Simulation summary

HSE06 run on monoclinic ZrO2 in P21/c, Al on Zr's site next to C on O's site, in its lowest form at each charge (remark: the supercell may bias an open shell's anisotropy; not checked against measurements) finished: ∂E^f/∂ε_biax, (001) plane, tensile ε > 0, q = +2, EF = VBM = -62 meV/%, rate of change of formation energy with axial tensile strain, stress applied along [100] only, charge +2, electron chemical potential at the valence band maximum = -40 meV/%
HSE06 run on monoclinic HfO2, Nb_Hf–H_i complex, most stable geometry for each charge state (remark: the supercell may bias an open shell's anisotropy; not checked against measurements) finished: ∂E^f/∂ε_biax, (001) plane, tensile ε > 0, q = -1, EF = VBM = -109 meV/%, rate of change of formation energy with axial tensile strain, stress applied along [100] only, charge -1, electron chemical potential at the valence band maximum = -61 meV/%
HSE06 run on alpha-quartz SiO2 in P3221, No. 154, Zr_Si–O_i complex, most stable geometry for each charge state (remark: the supercell may bias an open shell's anisotropy; not checked against measurements) finished: ∂E^f/∂ε_biax, (001) plane, tensile ε > 0, q = -1, EF = VBM = -122 meV/%, strain derivative of the defect formation energy for uniaxial stress along [100] (tensile strain positive), charge state -1, EF at the VBM, minimum over defect orientations = -93 meV/%, strain coefficient of the formation energy (tension positive) for uniaxial loading along [100] with free lateral relaxation, most positive over orientations, charge -1, Fermi level at EV = -14 meV/%
HSE06 run on β-Ga2O3 in C2/m, No. 12, Fe_Ga–Li_i complex, most stable geometry for each charge state (remark: the supercell may bias an open shell's anisotropy; not checked against measurements) finished: ∂E^f/∂ε_biax, (001) plane, tensile ε > 0, q = +1, EF = VBM = -175 meV/%, rate of change of formation energy with axial tensile strain, stress applied along [100] only, charge +1, electron chemical potential at the valence band maximum = -101 meV/%
HSE06 run on alpha-quartz GeO2 in P3121, No. 152, Al_Ge–N_O complex, most stable geometry for each charge state (remark: the supercell may bias an open shell's anisotropy; depends on the cell's size; not checked against measurements) finished: ∂E^f/∂ε_biax, (001) plane, tensile ε > 0, q = +1, EF = VBM = -34 meV/%, strain derivative of the defect formation energy for uniaxial stress along [100] (tensile strain positive), charge state +1, EF at the VBM, minimum over defect orientations = -51 meV/%, strain coefficient of the formation energy (tension positive) for uniaxial loading along [100] with free lateral relaxation, most positive over orientations, charge +1, Fermi level at EV = 38 meV/%
HSE06 run on cassiterite (SnO2), Sc_Sn center, most stable geometry for each charge state (remark: the supercell may bias an open shell's anisotropy; not checked against measurements) finished: ∂E^f/∂ε_biax, (001) plane, tensile ε > 0, q = +1, EF = VBM = -66 meV/%, rate of change of formation energy with axial tensile strain, stress applied along [100] only, charge +1, electron chemical potential at the valence band maximum = -14 meV/%
HSE06 run on cubic Y2O3 in Ia-3, No. 206, Ca_Y–Zr_Y complex, most stable geometry for each charge state (remark: the supercell may bias an open shell's anisotropy; not checked against measurements) finished: minimum dE_f/dε over defect orientations for biaxial tensile strain in the (001) plane, q = -1, EF at the VBM = 10 meV/%, largest (most positive) strain derivative of the formation energy among defect orientations, (001) biaxial tension, charge state -1, Fermi level at the valence band maximum = 37 meV/%, strain derivative of the defect formation energy for uniaxial stress along [110] (tensile strain positive), charge state -1, EF at the VBM, minimum over defect orientations = -12 meV/%, strain coefficient of the formation energy (tension positive) for uniaxial loading along [110] with free lateral relaxation, most positive over orientations, charge -1, Fermi level at EV = 29 meV/%
HSE06 run on α-Al2O3, La_Al–Si_Al complex, most stable geometry for each charge state (remark: the pair may not be bound; the supercell may bias an open shell's anisotropy; not checked against measurements) finished: ∂E^f/∂ε_biax, (001) plane, tensile ε > 0, q = +2, EF = VBM = -319 meV/%, strain derivative of the defect formation energy for uniaxial stress along [100] (tensile strain positive), charge state +2, EF at the VBM, minimum over defect orientations = -144 meV/%, strain coefficient of the formation energy (tension positive) for uniaxial loading along [100] with free lateral relaxation, most positive over orientations, charge +2, Fermi level at EV = -89 meV/%
DD-r2SCAN run on rock-salt MgO, substitutional vanadium on the Mg site, most stable geometry for each charge state (remark: the supercell may bias an open shell's anisotropy; not checked against measurements) finished: ∂E^f/∂ε_biax, (001) plane, tensile ε > 0, q = +1, EF = VBM = -10 meV/%, rate of change of formation energy with axial tensile strain, stress applied along [110] only, charge +1, electron chemical potential at the valence band maximum = -5 meV/%